1. amorphous InGaZnO4 of low density (4.75 g/cm³), Zn atom (bonded to 4 O at 1.87 to 2.18 Å), defect-free, quenched sample 2: HSE06 on r2SCAN geometries (remark: such values missed their lab check; a learned potential made the glass) quadrupole coupling C_Q of ⁶⁷Zn 32.0 MHz